Crystal  Space group  Theory  Computed band gap Eg [eV]
tetragonal Sc4SiSe3  I4/mmm, #139  LDA  0.00
layered antiperovskite Li7O2Br3  -  PBEsol  4.45